Task: estimate the DFT-r2SCAN result for CaYB₂S₆ in R3̄, No. 148 (at 0.5 GPa).
Answer: a 6.150 angstrom, unit-cell parameter c 20.68 angstrom, calculated density 2.522 g/cm³, nearest-neighbor distance averaged over all atoms 2.001 angstrom, distance from calcium to the closest atom in its first coordination shell 2.826 angstrom and maximum first-shell bond length around calcium 2.826 angstrom

Task: estimate the DFT-r2SCAN result for Hg₃SeTe₂ in I4̄m2, No. 119 (at 6 GPa) (remark: without LO-TO splitting).
Answer: highest-frequency Γ mode without LO–TO splitting 177 cm^-1

Task: estimate the DFT-PBEsol result for Co₃Al₄ in I4/mmm, No. 139 (+0.75% biaxial strain in the (001) plane).
Answer: a 3.014 angstrom, unit-cell parameter c 19.12 angstrom, calculated density 5.443 g/cm³, nearest-neighbor distance averaged over all atoms 2.431 angstrom, distance from cobalt to the closest atom in its first coordination shell 2.380 angstrom and maximum first-shell bond length around cobalt 3.014 angstrom

Task: estimate the DFT-PBEsol result for Ti₃Pt₂NiGe₃ in P3m1, No. 156.
Answer: Debye temperature (elastic) 362.0 K